Computed values

* zinc-blende GaP (F-43m), Si on Ga's site next to interstitial H, charge 0: r²SCAN (remark: such values missed their lab check, which had only other elements; one k-point can split like atoms by about 0.3 eV) initial-state P 2p BE shift vs. the perfect crystal (avg. of 3 atoms, 2.3 Å from defect center) 0.15 eV, initial-state Ga 2p BE shift vs. the perfect crystal (avg. of 3 atoms, 2.9 Å from defect center) -0.01 eV, initial-state P 2p BE shift vs. pristine bulk (one atom, 3.4 Å from defect center) -0.08 eV, initial-state P 2p BE shift vs. the perfect crystal (avg. of 3 atoms, 3.5 Å from defect center) -0.01 eV, initial-state Ga 2p BE shift vs. the perfect crystal (avg. of 4 atoms, 4.1 Å from defect center) 0.04 eV, initial-state P 2p BE shift vs. the perfect crystal (avg. of 3 atoms, 5.2 Å from defect center) -0.04 eV
* clean (-111) face of HfO2 in the monoclinic phase, surface Hf atom (bonded to 5 O, and to Cl of the adsorbate; 0.8 Å below the adsorbate-free surface's top heavy atom) beside the adsorbed product of the step TiCl3* → TiCl2* + Cl* (earlier: TiCl4 dissociates at its bond to Cl), coverage 0.76 per nm²: r²SCAN+rVV10 (remark: the product may have lower forms) d_min(Hf–O) 1.92 Å, largest bond length d(Hf–O) 2.28 Å, bond length between surface Hf and adsorbate Cl 2.97 Å